InCl2Br (C2/m), shear strain of +3% between the [010] and [001] directions by rVV10 → strain-induced change in total energy 0.725 meV per atom, shearing stress 0.272 GPa
ordered ZnS0.25Se0.75 (Cm), biaxial ε_∥ = -0.5%, (001) plane by r²SCAN → strain-induced change in total energy 0.359 meV per atom, half-trace of the in-plane stress tensor (compression negative) -0.528 GPa
r-BN (R3m), +2% uniaxial strain along [11-20], other dimensions held by GFN1-xTB (tight binding) → strain-induced change in total energy 9.303 meV per atom, axial stress under uniaxial loading (tensile positive) 15.81 GPa
P (P2/m), ε_[010] = +1%, uniaxial by rVV10 → strain-induced change in total energy 0.944 meV per atom, axial stress under uniaxial loading (tensile positive) 1.438 GPa
ordered ScTe0.5Se1.5 (P1), (010) in-plane biaxial strain of -4.5%, no out-of-plane cell relaxation by GGA-PBEsol → strain-induced change in total energy 36.74 meV per atom, half-trace of the in-plane stress tensor (compression negative) -5.869 GPa
HfCuSi2 (P4/nmm), -2.4% biaxial strain in the (001) plane by PET-OMat-S (machine-learned potential) → strain-induced change in total energy 14.29 meV per atom, half-trace of the in-plane stress tensor (compression negative) -6.149 GPa
rutile GeO2 (P42/mnm), ε_[001] = -0.8%, uniaxial by PBEsol+D3(BJ) → strain-induced change in total energy 0.850 meV per atom, axial stress under uniaxial loading (tensile positive) -3.616 GPa
gamma-InSe, ε_[11-20] = -1.6%, uniaxial by LDA → strain-induced change in total energy 1.327 meV per atom, axial stress under uniaxial loading (tensile positive) -0.956 GPa
CdZn2S3 (I-4m2), (001) in-plane biaxial strain of +3%, no out-of-plane cell relaxation by Stillinger-Weber (force field) → strain-induced change in total energy 20.55 meV per atom, half-trace of the in-plane stress tensor (compression negative) 4.840 GPa
ZnN6 (P21/c), (001) in-plane biaxial strain of +2%, no out-of-plane cell relaxation by r2SCAN+D3(BJ) → strain-induced change in total energy 2.073 meV per atom, half-trace of the in-plane stress tensor (compression negative) 1.172 GPa
ZrSnPtS6 (P3m1), +1.5% shear strain between [11-20] and [1-100] by r2SCAN+D3(BJ) → strain-induced change in total energy 0.914 meV per atom, shearing stress 0.913 GPa
GaAlS2Se (Cm), (100) in-plane biaxial strain of +1%, no out-of-plane cell relaxation by rVV10 → strain-induced change in total energy 1.364 meV per atom, half-trace of the in-plane stress tensor (compression negative) 0.917 GPa
ordered AlP0.75Sb0.25 (Amm2), +2% [100] uniaxial strain, lateral dimensions fixed by r²SCAN → strain-induced change in total energy 4.019 meV per atom, axial stress under uniaxial loading (tensile positive) 2.823 GPa
TaNbO2Br4I2 (Cm), +0.8% uniaxial strain along [001] by SevenNet-0+D3(BJ) (machine-learned potential) → strain-induced change in total energy 0.029 meV per atom, axial stress under uniaxial loading (tensile positive) 0.049 GPa
Cs2PtCl2Br2 (Pmm2), (001) in-plane biaxial strain of -3%, no out-of-plane cell relaxation by rev-vdW-DF2 → strain-induced change in total energy 7.307 meV per atom, half-trace of the in-plane stress tensor (compression negative) -1.087 GPa
wurtzite AlSb (P63mc), +0.75% biaxial strain in the (0001) plane by GGA-PBEsol → strain-induced change in total energy 1.194 meV per atom, half-trace of the in-plane stress tensor (compression negative) 0.879 GPa
GaBr2I (P63/mmc), -1% biaxial strain in the (11-20) plane by GGA-PBEsol → strain-induced change in total energy 0.292 meV per atom, half-trace of the in-plane stress tensor (compression negative) -0.109 GPa
Mg2BeHgZn2Te6 (C2), shear strain of +6.75% between the [100] and [010] directions by PET-OMat-S (machine-learned potential) → strain-induced change in total energy 10.18 meV per atom, shearing stress 1.548 GPa
ZnSnSb2 (I-42d), biaxial ε_∥ = +1.5%, (110) plane by SevenNet-0+D3(BJ) (machine-learned potential) → strain-induced change in total energy 1.806 meV per atom, half-trace of the in-plane stress tensor (compression negative) 0.612 GPa
delafossite LaCuO2, biaxial ε_∥ = -2.4%, (0001) plane by SCAN+rVV10 → strain-induced change in total energy 13.01 meV per atom, half-trace of the in-plane stress tensor (compression negative) -4.809 GPa
Ti2CuAg3 (P-6m2), (11-20) in-plane biaxial strain of +1.5%, no out-of-plane cell relaxation by SevenNet-l3i5 (machine-learned potential) → strain-induced change in total energy 5.345 meV per atom, half-trace of the in-plane stress tensor (compression negative) 3.323 GPa
CaCu4In (F-43m), ε_[001] = +1.5%, uniaxial by PET-OMat-S (machine-learned potential) → strain-induced change in total energy 0.916 meV per atom, axial stress under uniaxial loading (tensile positive) 1.213 GPa
In2Ga3As2Sb3 (R3m), biaxial ε_∥ = +1%, (10-10) plane by r²SCAN → strain-induced change in total energy 1.725 meV per atom, half-trace of the in-plane stress tensor (compression negative) 1.013 GPa
HfZrS2Se2 (Cm), ε_[010] = +1%, uniaxial by rev-vdW-DF2 → strain-induced change in total energy 0.812 meV per atom, axial stress under uniaxial loading (tensile positive) 1.163 GPa
Al2NP (R3m), -4.5% biaxial strain in the (0001) plane by HSE → strain-induced change in total energy 51.72 meV per atom, half-trace of the in-plane stress tensor (compression negative) -14.09 GPa
palmierite-type Ba3Nb2O8, (10-10) in-plane biaxial strain of -3%, no out-of-plane cell relaxation by LDA → strain-induced change in total energy 24.57 meV per atom, half-trace of the in-plane stress tensor (compression negative) -8.684 GPa
Bi2S2Te (C2/m), +1.5% [100] uniaxial strain, lateral dimensions fixed by r2SCAN+D3(BJ) → strain-induced change in total energy 1.646 meV per atom, axial stress under uniaxial loading (tensile positive) 1.201 GPa
GeSiN2O (Cm), biaxial ε_∥ = +1%, (001) plane by GGA-PBEsol → strain-induced change in total energy 2.084 meV per atom, half-trace of the in-plane stress tensor (compression negative) 2.630 GPa
In4Sb3Bi (P-43m), biaxial ε_∥ = +1.5%, (001) plane by GGA-PBEsol → strain-induced change in total energy 2.296 meV per atom, half-trace of the in-plane stress tensor (compression negative) 0.734 GPa
CrB-type YGe, biaxial ε_∥ = +0.8%, (001) plane by PET-OMAD-S (machine-learned potential) → strain-induced change in total energy 1.346 meV per atom, half-trace of the in-plane stress tensor (compression negative) 1.210 GPa
SnGe4Se4Te (R3m), biaxial ε_∥ = -1.5%, (0001) plane by HSE → strain-induced change in total energy 3.030 meV per atom, half-trace of the in-plane stress tensor (compression negative) -1.273 GPa
BeCd3S4 (P-43m), (001) in-plane biaxial strain of +1%, no out-of-plane cell relaxation by r²SCAN → strain-induced change in total energy 1.989 meV per atom, half-trace of the in-plane stress tensor (compression negative) 1.405 GPa